With rev-vdW-DF2, we obtain for the splitting of surface-bound SiF into adsorbed fluorine and silicon atoms on Mo(111) a F-Si separation at the saddle point for the dissociating bond of 2.14 Å, an imaginary frequency of the transition state (magnitude, rigid slab) of 167 cm^-1, a Bader charge on the adsorbate in the transition state (net) of -0.82 e and a ZPE correction to E_a,fwd of -0.02 eV.
Calculations on SiF2* ⟶ SiF* + F* at the Ni-terminated (100) facet of δ-phase Ni2Si (lattice constants b < a < c) with rev-vdW-DF2 yield a F-Si separation at the saddle point for the dissociating bond of 2.15 Å, an imaginary frequency of the transition state (magnitude, rigid slab) of 179 cm^-1, a Bader charge on the adsorbate in the transition state (net) of -0.25 e and a ZPE correction to E_a,fwd of -0.03 eV.
Calculations on loss of one F atom from adsorbed SiF2 to the surface, forming SiF* and F*, on Si-terminated NbSi2(10-12) with rev-vdW-DF2 yield a F-Si separation at the saddle point for the dissociating bond of 1.93 Å, an imaginary frequency of the transition state (magnitude, rigid slab) of 100 cm^-1, a Bader charge on the adsorbate in the transition state (net) of -0.73 e and a ZPE correction to E_a,fwd of -0.03 eV.
Calculations on the NiSi(010) surface step SiCl2F(ad) → SiCl2(ad) + F(ad) (Ni/Si-terminated, cell edges b < a < c) with rev-vdW-DF2 yield a F-Si separation at the saddle point for the dissociating bond of 2.91 Å, an imaginary frequency of the transition state (magnitude, rigid slab) of 14 cm^-1, a Bader charge on the adsorbate in the transition state (net) of -0.68 e and a ZPE correction to E_a,fwd of -0.03 eV.
Calculations on the dissociation of adsorbed SiFI into adsorbed SiI and F on Si/Ti-terminated C54 TiSi2(131) (a < b < c setting) with rev-vdW-DF2 yield a F-Si separation at the saddle point for the dissociating bond of 2.19 Å, an imaginary frequency of the transition state (magnitude, rigid slab) of 172 cm^-1, a Bader charge on the adsorbate in the transition state (net) of -0.86 e and a ZPE correction to E_a,fwd of -0.02 eV.
With rev-vdW-DF2, we obtain for the reaction SiHF* → SiH* + F* on Si-terminated TaSi2(10-12) (remark: the surface itself rearranges) a F-Si separation at the saddle point for the dissociating bond of 2.19 Å, an imaginary frequency of the transition state (magnitude, rigid slab) of 133 cm^-1, a Bader charge on the adsorbate in the transition state (net) of -0.64 e and a ZPE correction to E_a,fwd of -0.03 eV.
With rev-vdW-DF2, we obtain for the reaction SiHF2* → SiHF* + F* on Mo/Si-terminated tetragonal MoSi2(110) a F-Si separation at the saddle point for the dissociating bond of 2.96 Å, an imaginary frequency of the transition state (magnitude, rigid slab) of 28 cm^-1, a Bader charge on the adsorbate in the transition state (net) of -0.83 e and a ZPE correction to E_a,fwd of -0.02 eV.
With rev-vdW-DF2, we obtain for the reaction SiH3F* → SiH3* + F* on W(110) (remark: it probably has a faster way to split) a F-Si separation at the saddle point for the dissociating bond of 2.23 Å, an imaginary frequency of the transition state (magnitude, rigid slab) of 213 cm^-1, a Bader charge on the adsorbate in the transition state (net) of -0.97 e and a ZPE correction to E_a,fwd of -0.01 eV.
With rev-vdW-DF2, we obtain for the reaction SiCl2F* → SiCl2* + F* on Si-terminated Mo5Si3(110) a F-Si separation at the saddle point for the dissociating bond of 2.00 Å, an imaginary frequency of the transition state (magnitude, rigid slab) of 81 cm^-1, a Bader charge on the adsorbate in the transition state (net) of -0.68 e and a ZPE correction to E_a,fwd of -0.03 eV.
With rev-vdW-DF2, we obtain for the reaction SiCl2F* → SiCl2* + F* on Si-terminated CoSi2(111) a F-Si separation at the saddle point for the dissociating bond of 2.41 Å, an imaginary frequency of the transition state (magnitude, rigid slab) of 91 cm^-1, a Bader charge on the adsorbate in the transition state (net) of -0.61 e and a ZPE correction to E_a,fwd of -0.03 eV.
With rev-vdW-DF2, we obtain for the reaction SiH2F* → SiH2* + F* on Si-terminated Mo3Si(110) a F-Si separation at the saddle point for the dissociating bond of 2.01 Å, an imaginary frequency of the transition state (magnitude, rigid slab) of 121 cm^-1, a Bader charge on the adsorbate in the transition state (net) of -0.73 e and a ZPE correction to E_a,fwd of -0.03 eV.
Calculations on the reaction SiHF2* → SiHF* + F* on Co/Si-terminated CoSi(100) with rev-vdW-DF2 yield a F-Si separation at the saddle point for the dissociating bond of 2.21 Å, an imaginary frequency of the transition state (magnitude, rigid slab) of 146 cm^-1, a Bader charge on the adsorbate in the transition state (net) of -0.50 e and a ZPE correction to E_a,fwd of -0.04 eV.
With rev-vdW-DF2, we obtain for the reaction SiFI2* → SiI2* + F* on Si-terminated PtSi(011) (axes b < a < c) a F-Si separation at the saddle point for the dissociating bond of 1.80 Å, an imaginary frequency of the transition state (magnitude, rigid slab) of 27 cm^-1, a Bader charge on the adsorbate in the transition state (net) of -0.16 e and a ZPE correction to E_a,fwd of -0.03 eV.
Calculations on SiHF* dissociation to SiH* + F* on Si-terminated RhSi(011), a MnP-type structure indexed with b < a < c with rev-vdW-DF2 yield a F-Si separation at the saddle point for the dissociating bond of 2.42 Å, an imaginary frequency of the transition state (magnitude, rigid slab) of 51 cm^-1, a Bader charge on the adsorbate in the transition state (net) of -0.03 e and a ZPE correction to E_a,fwd of -0.04 eV.